Computed values

DFT (r2SCAN) predicts that an O atom (bonded to 1 In, 1 Ga and 2 Zn; 3.36 Å from the defect) at an O vacancy (charge +2; the missing O was bonded to 1 In, 1 Ga and 1 Zn; nearest metals Ga at 2.1 Å, Zn at 2.1 Å, In at 2.5 Å, Ga at 3.0 Å and Zn at 3.4 Å) in amorphous-phase InGaZnO₄ (remark: not checked against measurements; a learned potential made the glass; without the cell's charged background, about 0.2 eV higher per unit of positive charge; with the core hole its sign may differ) has an initial-state O 1s binding energy relative to the average for oxygen in the defect-free film of 0.27 eV and an initial-state O 1s core-level shift (CLS) from the same atom's binding energy in the pristine structure of 0.14 eV.